First-principles data

DD-PBE0 on HSE06 geometries run on α-quartz silicon(IV) oxide, C-on-Si substitution paired with a Ge-on-Si substitution (CSi–GeSi), defect charge -1, electron spin 1/2, point symmetry ~C1 (remark: this charge is never the stable one) finished: total spin-up minus spin-down population of the C atoms = 0.00 electrons, total spin-up minus spin-down population of the Ge atoms = 0.48 electrons, total spin-up minus spin-down population of the O atoms = 0.51 electrons, total spin-up minus spin-down population of the Si atoms = 0.01 electrons
HSE06 run on 4H-SiC (space group P63mc), interstitial H next to interstitial O, 4H polytype, charge 0, spin 1/2, about C1 symmetry (remark: this charge is never the stable one) finished: total spin-up minus spin-down population of the C atoms = 0.28 electrons, total spin-up minus spin-down population of the H atoms = 0.01 electrons, total spin-up minus spin-down population of the O atoms = 0.01 electrons, total spin-up minus spin-down population of the Si atoms = 0.69 electrons
PBEsol on HSE06 geometries run on Si2N2O (space group Cmc21), C on N's site next to a vacancy of O, charge +2, spin 1/2, about C1 symmetry finished: total spin-up minus spin-down population of the C atoms = 0.73 electrons, total spin-up minus spin-down population of the N atoms = 0.13 electrons, total spin-up minus spin-down population of the O atoms = 0.08 electrons, total spin-up minus spin-down population of the Si atoms = 0.06 electrons
r2SCAN on HSE06 geometries run on beta-trisilicon tetranitride (space group P63/m), C in an interstitial position (C_i), defect charge +1, electron spin 1/2, point symmetry ~C1 finished: total spin-up minus spin-down population of the C atoms = 0.68 electrons, total spin-up minus spin-down population of the N atoms = 0.21 electrons, total spin-up minus spin-down population of the Si atoms = 0.11 electrons